First-principles data

Within HSE06, the point defect Te_O in ZnO (zinc oxide) (charge +1, spin 1/2, about C1 symmetry, nucleus: Zn with 3 O at 1.93 to 1.94 Å and 1 Te at 2.53 Å, 2.53 Å from the atom with the most spin) (remark: the isotropic part lacks core polarization) is found to have an isotropic part of the zinc-67 hyperfine coupling of -9.20 MHz and an axial component (A∥ − A_iso)/2 of the ⁶⁷Zn hyperfine tensor of 3.06 MHz.